Calculated properties

HSE06 ΔSCF run on SiO₂ (nitrided) on SiC (4H polytype, (112̄0) plane), Si atom (bonded to 1 N at 1.78 Å and 3 C at 1.87 to 1.91 Å; 2.2 Å into the 4H-SiC from the interface) in a stack (remark: atoms' shifts narrowly missed their lab check; one small model of the interface; the frozen core made Si's shifts 12% too large in test molecules) finished: Si 2p binding energy shift relative to the average inside the 4H-SiC = 0.41 eV
PBEsol ΔSCF on HSE06 geometries run on (001) silicon with a nitrided SiO₂ dielectric, Si atom (bonded to 4 O at 1.60 to 1.65 Å; 5.8 Å into the amorphous SiO2 from the interface) in a stack (remark: atoms' shifts narrowly missed their lab check; one small model of the interface; the frozen core made Si's shifts 12% too large in test molecules; includes this model's interface dipole) finished: E_B − ⟨E_B⟩ for Si 2p (average taken inside the Si layer) = 3.96 eV, initial-state Si 2p CLS (vs. Si interior average) = 1.65 eV, final-state contribution to the Si 2p core-level shift relative to the mean line inside the silicon = 2.31 eV
r2SCAN ΔSCF run on diamond cubic Si in Fd-3m, S on Si's site next to interstitial H, charge +1, atom: Si with 1 S at 2.33 Å and 3 Si at 2.34 to 2.37 Å, 2.3 Å from the defect (remark: such values missed their lab check; one k-point can split like atoms by about 0.3 eV; the frozen core may make Si's shifts 10 to 20% too large) finished: change in silicon 2p binding energy from its perfect-crystal value = 1.23 eV, Si 2p initial-state CLS vs. defect-free bulk = 1.23 eV, final-state relaxation contribution to the Si 2p BE shift from the perfect-lattice value = 0.00 eV